Simulation summary

C20H20AsF6O4S8 [P-1, no. 2]
functional: r2SCAN+rVV10
n(F 2p) per atom summed over filled states: 5.4
F 2p-band center vs. EF (occupied states): -6.57 eV

Sr2PdCuGa4 [Amm2, no. 38]
functional: r2SCAN
nearest-neighbour bond length d(Cu–Ga): 2.48 Å
nearest-neighbour bond length d(Pd–Ga): 2.58 Å
nearest-neighbour bond length d(Sr–Pd): 3.13 Å
nearest-neighbour bond length d(Sr–Cu): 3.14 Å

Na9Co2O7 [Pca2_1, no. 29]
functional: r2SCAN+U
electron effective mass along c: 13 m_e

Ce4NS3Cl3 [Cmc2_1, no. 36]
functional: r2SCAN
mass per unit volume: 4.89 g/cm^3

Mg2PdSi2 [C2/m, no. 12]
functional: r2SCAN
real part ε1 of the complex permittivity for 633 nm light: 6.3
Im(ε) at 633 nm: 14

CaYPt2 [P4/mmm]
functional: r2SCAN
imaginary part of the interband dielectric function at 0.5 eV: 32
imaginary part of the interband dielectric function at 0.75 eV: 9.9
imaginary part of the interband dielectric function at 1 eV: 10
imaginary part of the interband dielectric function at 1.25 eV: 20
imaginary part of the interband dielectric function at 1.5 eV: 22
imaginary part of the interband dielectric function at 2 eV: 12

LaY4Se6 [Cmcm, no. 63]
functional: r2SCAN+rVV10
EFG Vzz (La): 13.3 ×10²¹ V/m²
La-site field-gradient asymmetry parameter: 0.76
La quadrupolar coupling magnitude: 66.0 MHz
highest NQR transition frequency for La: 13.3 MHz

La3Ir2In4 [P-6, no. 174]
functional: r2SCAN
imaginary part of the interband dielectric function at 0.5 eV: 70
imaginary part of the interband dielectric function at 0.75 eV: 42
imaginary part of the interband dielectric function at 1 eV: 24
imaginary part of the interband dielectric function at 1.25 eV: 22
imaginary part of the interband dielectric function at 1.5 eV: 19
imaginary part of the interband dielectric function at 2 eV: 24

Pd6SiAs2 [P-62m, no. 189]
functional: r2SCAN
N(EF): 0.46 per eV per atom

Ba2Sc3Sn4 [P2_1/c, no. 14]
functional: r2SCAN
N(EF) with SOC: 0.23 per eV per atom

Pd4CuSb2 [P4/mmm]
functional: r2SCAN
N(EF): 0.45 per eV per atom

Ba3Lu2O5F2 [I4/mmm, no. 139]
functional: r2SCAN
nearest-neighbour bond length d(Lu–O): 2.10 Å
nearest-neighbour bond length d(Lu–F): 2.45 Å
nearest-neighbour bond length d(Ba–O): 2.68 Å

GaN [P4_2/mnm, no. 136]
functional: r2SCAN
nearest-neighbour bond length d(Ga–N): 1.92 Å

Ba5NiAu [C2/c, no. 15]
functional: r2SCAN
Js: 0.022 T
spin polarization of the density of states at the Fermi level: -2 %

Sb2TeS2 [R-3m, no. 166]
functional: r2SCAN+rVV10
formation energy from the elements: -0.15 eV/atom

Pd8ZnSb2 [C2/m]
functional: r2SCAN
N(EF): 0.41 per eV per atom

Er6Co2Ga [Immm]
functional: r2SCAN
ρλ along the worst axis: 44.7 ×10⁻¹⁶ Ω m²
current spin polarization: -2 %

Sc6SnGe2Te3 [C2/m, no. 12]
functional: HSE06
theoretical Eg (with SOC): 0.00 eV

ScHf3Co2 [Pmc2_1, no. 26]
functional: r2SCAN
theoretical bandgap energy: 0.00 eV

Ti2VSe4 [C2/m, no. 12]
functional: r2SCAN
formation energy from the elements: -1.29 eV/atom

ThHg2 [P6_3/mmc, no. 194]
functional: r2SCAN
reflectance at a wavelength of 450 nm: 48 %
reflectance at a wavelength of 550 nm: 62 %
reflectance at a wavelength of 633 nm: 64 %
reflectance at a wavelength of 650 nm: 64 %

PdAu6 [R-3m, no. 166]
functional: r2SCAN
n(Pd 4d) per atom summed over filled states: 9.5
Pd 4d-band center vs. EF (occupied states): -2.18 eV
n(Au 5d) per atom summed over filled states: 9.8
Au 5d-band center vs. EF (occupied states): -4.20 eV

La4InSbN [Cmcm, no. 63]
functional: r2SCAN+rVV10
N quadrupolar coupling magnitude: 1.87 MHz
highest NQR transition frequency for N: 1.41 MHz

C12H10BiI3N2 [P-1, no. 2]
functional: HSE06
theoretical bandgap energy: 2.72 eV